Calculated properties

At the r2SCAN-D4//ωB97X-D3(BJ) level, the gas-phase dissociation Si(OMe)3(dmp) → Si(OMe)2(dmp) + OCH3 (dmp: 3-dimethylaminopropyl) (remark: not checked against measurements) shows a 0 K bond dissociation energy of 4.72 eV.
According to ωB97M-V//ωB97X-D3(BJ), the gas-phase dissociation CoCp(CO)(NMe3) → CoCp(CO) + NMe3 (remark: not checked against measurements; the double hybrid and the other functionals disagree; a ground state's spin is unsure) has a 0 K bond dissociation energy of 0.66 eV.
According to PBE0-D3(BJ)//ωB97X-D3(BJ), the gas-phase dissociation YCl2(NMe2) → YCl2 + NMe2 (remark: not checked against measurements) has a 0 K bond dissociation energy of 3.67 eV.
According to r2SCAN-D4//ωB97X-D3(BJ), the gas-phase dissociation Mg(NH2)(NHtBu) → Mg(NHtBu) + NH2 (remark: not checked against measurements) has a 0 K bond dissociation energy of 3.36 eV.